Formula  Symmetry  Case  Method  Remark  Result
monoclinic As1 Li1  P2₁/c  neutral Hᵢ, 32-atom simulation cell, Li-rich chemical potentials  optB86b-vdW  doubtful: it includes the strain energy of another functional's geometry  formation energy 1.13 eV
MgCu5  C2/m  (110) surface, 10.0 Å film  HSEsol  -  density of states within about 0.2 eV of the Fermi energy 0.262 states/eV per atom
InAl2NP2  I-4m2  -  PBEsol  -  min. optical phonon freq. at Γ (imag. as negative) 79.32 cm-1
Hf1 In2 O5  -  (001)-cut slab, thickness ≈ 11 Å, indices referred to the ordered cell  PBEsol  -  E_vac − E_CBM 4.14 eV